{"formula": "ordered CaZr0.5Ti0.5O3", "sg": "P4/mmm, tetragonal", "xc": "DFT (PBE)", "enthalpy of formation [eV/atom]": -3.09}
{"formula": "HfZr2NbS8", "sg": "Pmm2, orthorhombic", "xc": "DFT (PBEsol)", "enthalpy of formation [eV/atom]": -1.35}
{"formula": "ordered NaGa0.5Al0.5O2", "sg": "P-3m1, trigonal", "xc": "DFT (PBEsol)", "enthalpy of formation [eV/atom]": -1.96}
{"formula": "Pb4C3Ge", "sg": "Cm, monoclinic", "xc": "DFT (PBE)", "enthalpy of formation [eV/atom]": 0.77}